First-principles data

With r2SCAN ΔSCF on r2SCAN+rVV10 geometries, we obtain for a surface Ru atom (bonded to 2 H and 9 Ru; level with the adsorbate-free surface's top heavy atom) beside intact adsorbed CF2 on H-covered Ru(0001) (θ = 1 ML, fcc sites) (adsorption density 0.99 nm⁻²) (remark: its lab check passed, but had no case like this; at best metastable, as a reacted form is lower; a bond of the surface opens) a Ru 3d5/2 core-level binding energy (CLBE, Fermi-level reference, aligned to one measured peak) of 279.73 eV, a Ru 3d5/2 core-level shift with respect to the substrate line of -0.26 eV, a Ru 3d5/2 CLS in the initial-state approximation, relative to the substrate peak of -0.16 eV and a ΔBE_final(Ru 3d5/2) vs. substrate peak of -0.10 eV.